First-principles data

* Sc3ZnB5 [Cmcm]: r2SCAN meta-GGA D_calc 4.22 g/cc, energy relative to competing phases 52 meV per atom, atomization energy per atom 5.71 eV atom⁻¹, DOS at EF 0.28 per eV per atom
* delta′-LiAl3: r2SCAN meta-GGA formation energy per atom -0.09 eV atom⁻¹
* tetragonal ScRh2In [I4/mmm, no. 139], (114) facet: r2SCAN meta-GGA surface energy σ 1.57 J m-2
* Zr2Se2S [Fddd], (013) surface: r2SCAN meta-GGA surface energy σ 0.56 J m-2
* CsGe [C2/c]: r²SCAN+rVV10 formation energy per atom -0.33 eV atom⁻¹
* rhombohedral Li4YZnP3 [R3m, no. 160]: r²SCAN+rVV10 formation energy per atom -0.97 eV atom⁻¹
* monoclinic Y2Sc4Si6O21 [C2/m, no. 12]: first-order quasi-harmonic phonons in HSE06 (with r²SCAN's k-mesh correction) quasi-harmonic atomic volume at room temperature (HSE06) 12.05 Å³/atom, fraction of the positive expansion contribution compensated by NTE modes (mode Grüneisen parameter γi < 0) at room temperature, calculated with HSE06 25 %
* orthorhombic PHF4 [Cmcm, no. 63]: a search for other structures (r²SCAN+rVV10, from learned potentials' guesses) relative energy of the lowest competing CSP structure (this crystal = 0) 0.0 meV per atom